* 2H-molybdenum diselenide, bismuth atom occupying a molybdenum lattice site (Bi(Mo)): r2SCAN+rVV10 (remark: the spin is unsure) number of unpaired electrons (q = +1) 2, number of unpaired electrons (q = -2) 1, on-site magnetic moment of Bi in the +1 charge state, integrated over the PAW sphere 0.01 μ_B, on-site magnetic moment of Bi in the -2 charge state, integrated over the PAW sphere 0.01 μ_B
* ordered AlSb0.5As0.5 (P-4m2, No. 115), lead atom occupying an aluminum lattice site (Pb(Al)), an ordered alloy: r2SCAN+rVV10 number of unpaired electrons (q = +1) 0.0, number of unpaired electrons (q = 0) 1, on-site magnetic moment of Pb in the 0 charge state, integrated over the PAW sphere 0.08 μ_B
* InAl3As4 (P-43m), Cd on In's site, an ordered alloy: DFT-r2SCAN number of unpaired electrons (q = 0) 1, number of unpaired electrons (q = -1) 0.0, on-site magnetic moment of Cd in the 0 charge state, integrated over the PAW sphere 0.04 μ_B
* ordered Hf0.5Zr0.5O2 (P21, No. 4), cadmium atom occupying a zirconium lattice site (Cd(Zr)), an ordered alloy: DFT-r2SCAN number of unpaired electrons (q = 0) 0.0, number of unpaired electrons (q = -1) 1, number of unpaired electrons (q = -2) 0.0, on-site magnetic moment of Cd in the -1 charge state, integrated over the PAW sphere 0.07 μ_B
* inverse spinel zinc orthostannate (P4122, No. 91), copper at an interstitial site (Cu(i)): DFT-r2SCAN (remark: the spin is unsure; a lower state may be missing) number of unpaired electrons (q = +3) 0.0, number of unpaired electrons (q = +2) 1, number of unpaired electrons (q = +1) 0.0, on-site magnetic moment of Cu in the +2 charge state, integrated over the PAW sphere 0.63 μ_B
* rhombohedral barium titanate (R3m, No. 160), platinum at an interstitial site (Pt(i)): DFT-r2SCAN (remark: the spin is unsure; a lower state may be missing) number of unpaired electrons (q = +5) 3, number of unpaired electrons (q = +4) 2, number of unpaired electrons (q = +3) 1, number of unpaired electrons (q = +2) 0.0, number of unpaired electrons (q = +1) 1, on-site magnetic moment of Pt in the +5 charge state, integrated over the PAW sphere 0.85 μ_B
* ordered Ga0.5Al0.5Sb (P-4m2, No. 115), potassium atom occupying a gallium lattice site (K(Ga)), an ordered alloy: r2SCAN+rVV10 (remark: the spin is unsure) number of unpaired electrons (q = 0) 2, number of unpaired electrons (q = -2) 0.0, on-site magnetic moment of K in the 0 charge state, integrated over the PAW sphere 0.06 μ_B
* gallium phosphide (GaP), boron at an interstitial site (B(i)): DFT-r2SCAN (remark: the spin is unsure; a lower state may be missing) number of unpaired electrons (q = +3) 0.0, number of unpaired electrons (q = +1) 0.0, number of unpaired electrons (q = 0) 1, number of unpaired electrons (q = -1) 0.0, on-site magnetic moment of B in the 0 charge state, integrated over the PAW sphere 0.13 μ_B
* zircon (ZrSiO4), scandium atom occupying a silicon lattice site (Sc(Si)): DFT-r2SCAN (remark: the spin is unsure) number of unpaired electrons (q = +2) 1, number of unpaired electrons (q = +1) 0.0, number of unpaired electrons (q = -1) 0.0
* MgZn3Se4 (P-43m), Ru on Zn's site, an ordered alloy: DFT-r2SCAN (remark: the spin is unsure) number of unpaired electrons (q = +2) 0.0, number of unpaired electrons (q = +1) 1, number of unpaired electrons (q = 0) 4, number of unpaired electrons (q = -1) 3, on-site magnetic moment of Ru in the +1 charge state, integrated over the PAW sphere 0.73 μ_B, on-site magnetic moment of Ru in the 0 charge state, integrated over the PAW sphere 2.93 μ_B
* 2H-molybdenum ditelluride, bromine atom occupying a tellurium lattice site (Br(Te)): r2SCAN+rVV10 number of unpaired electrons (q = +1) 0.0, number of unpaired electrons (q = 0) 1, on-site magnetic moment of Br in the 0 charge state, integrated over the PAW sphere 0.02 μ_B
* ordered Mg0.125Zn0.875Se (F-43m, No. 216), antimony atom occupying a magnesium lattice site (Sb(Mg)), an ordered alloy: DFT-r2SCAN number of unpaired electrons (q = +2) 1, number of unpaired electrons (q = +1) 0.0, number of unpaired electrons (q = 0) 1, on-site magnetic moment of Sb in the +2 charge state, integrated over the PAW sphere 0.10 μ_B, on-site magnetic moment of Sb in the 0 charge state, integrated over the PAW sphere 0.31 μ_B
* aluminum antimonide (AlSb), rhodium atom occupying an aluminum lattice site (Rh(Al)): r2SCAN+rVV10 (remark: the spin is unsure) number of unpaired electrons (q = +2) 0.0, number of unpaired electrons (q = +1) 1, on-site magnetic moment of Rh in the +1 charge state, integrated over the PAW sphere 0.42 μ_B
* ordered Mg0.5Zn0.5Se (P-4m2, No. 115), tungsten atom occupying a magnesium lattice site (W(Mg)), an ordered alloy: r2SCAN+rVV10 (remark: the spin is unsure) number of unpaired electrons (q = +3) 1, number of unpaired electrons (q = +2) 2
* cristobalite-like GeSe2 (I-42d), interstitial W: r2SCAN+rVV10 (remark: the spin is unsure; a lower state may be missing) number of unpaired electrons (q = +3) 3, number of unpaired electrons (q = +2) 2, number of unpaired electrons (q = +1) 1, number of unpaired electrons (q = 0) 0.0, number of unpaired electrons (q = -1) 1, number of unpaired electrons (q = -2) 0.0
* Al7BN8 (Cm, No. 8), nickel atom occupying an aluminum lattice site (Ni(Al)), an ordered alloy, on the 4b site with 4 N neighbours at a mean 1.90 Å: DFT-r2SCAN number of unpaired electrons (q = +3) 2, number of unpaired electrons (q = 0) 3, number of unpaired electrons (q = -1) 2, number of unpaired electrons (q = -2) 1, number of unpaired electrons (q = -3) 0.0, on-site magnetic moment of Ni in the +3 charge state, integrated over the PAW sphere 1.28 μ_B